Simulation summary

Formula & System & Method & Remark & Solute segregation energy, referenced to a substitutional site in bulk Ir (negative values favour segregation) [eV] \\
\hline
fcc Ir symmetric tilt Σ5 (310)/[001] GB with Mo solute & substituting for Ir 2.9 Å from the boundary plane, one solute atom per 0.94 nm² & DFT-r2SCAN & this method missed its lab check & 0.09 \\